Computed values

We ran r2SCAN+D3(BJ) on Sn4InCuAu2 (space group P2/m) and found that its electronic DOS in a window of about ±0.2 eV centered on the Fermi energy is 0.401 states/eV per atom.

When TiMo2NbO8 (space group Immm) is calculated with optB88-vdW, the electronic DOS in a window of about ±0.4 eV centered on the Fermi energy is 0.440 states/eV per atom.

We ran DFT (PBE) on FePt (space group Pm-3m) (on the lattice of FeCo) (remark: doubtful; without LO-TO splitting) and found that its highest optical phonon frequency at Γ is 281 cm-1.

When a sheet of InS (+0.75% uniaxial strain in its plane, at right angles to a shortest lattice vector) is calculated with DFT (PBEsol), the CBM depth below vacuum is 4.79 eV.